hybrid DFT (HSE06) predicts that germanium on the arsenic site (Ge_As) in cubic In3AlAs4 (space group P-43m) (an ordered alloy) has a closest germanium–aluminum distance, charge state 0 of 2.47 Å and a displacement of Ge from the lattice site in charge state 0 of 0.10 Å.